Computed values

Formula  Space group  Method  Bulk modulus [GPa]
Ba3Y2Ge2Se4  R-3m, No. 166  r²SCAN+rVV10  53